DFT results

Q: What does DFT (r2SCAN) give for Ag at an interstitial site (Ag_i) in CaF2 [Fm-3m, cubic] (remark: the spin is unsure; a lower state may be missing)?
A: The unpaired electrons (charge +2) is 1, the unpaired electrons (charge +1) is 0.0 and the local moment on the Ag atom (charge +2, in its PAW sphere) is 0.55 μB.

Task: estimate the DFT (r2SCAN) result for a vanadium-for-Hf substitution in hafnon (HfSiO4).
Answer: unpaired electrons (charge +1) 0.0, unpaired electrons (charge 0) 1, unpaired electrons (charge -1) 2, unpaired electrons (charge -2) 3, local moment on the V atom (charge 0, in its PAW sphere) 1.05 μB and local moment on the V atom (charge -1, in its PAW sphere) 1.87 μB

Task: estimate the DFT (r2SCAN) result for a Pb-for-Zn substitution (Pb_Zn) in ordered Mg0.125Zn0.875Se [F-43m, cubic] (an ordered alloy, on the 4b site with 4 Se neighbours at a mean 2.47 Å).
Answer: unpaired electrons (charge +2) 0.0, unpaired electrons (charge +1) 1, unpaired electrons (charge 0) 0.0 and local moment on the Pb atom (charge +1, in its PAW sphere) 0.10 μB

Q: What does DFT (r2SCAN) give for a Pb-for-B substitution (Pb_B) in c-BN?
A: The unpaired electrons (charge +1) is 0.0 and the unpaired electrons (charge 0) is 1.

Task: estimate the DFT (r2SCAN) result for Cu at an interstitial site (Cu_i) in ordered In0.25Al0.75As [P-43m, cubic] (an ordered alloy) (remark: the spin is unsure; a lower state may be missing).
Answer: unpaired electrons (charge +1) 0.0, unpaired electrons (charge 0) 1, unpaired electrons (charge -1) 0.0 and local moment on the Cu atom (charge 0, in its PAW sphere) 0.13 μB

Task: estimate the DFT (r2SCAN) result for a K-for-Al substitution (K_Al) in YAl3N4 [Cm, monoclinic] (an ordered alloy, on the 2a site with 4 N neighbours at a mean 1.95 Å).
Answer: unpaired electrons (charge +4) 0.0, unpaired electrons (charge +3) 1, unpaired electrons (charge +2) 0.0, unpaired electrons (charge -1) 1 and unpaired electrons (charge -2) 0.0

Q: What does DFT (r2SCAN) give for a Co-for-Al substitution (Co_Al) in ordered AlSb0.125As0.875 [F-43m, cubic] (an ordered alloy, on the 16e site with 3 As + 1 Sb neighbours at a mean 2.49 Å)?
A: The unpaired electrons (charge 0) is 2, the unpaired electrons (charge -1) is 3, the local moment on the Co atom (charge 0, in its PAW sphere) is 1.91 μB and the local moment on the Co atom (charge -1, in its PAW sphere) is 2.22 μB.

Q: What does DFT (r2SCAN) give for a B-for-La substitution (B_La) in rhombohedral perovskite LaAlO3 (remark: a lower state may be missing)?
A: The unpaired electrons (charge +1) is 1 and the unpaired electrons (charge 0) is 0.0.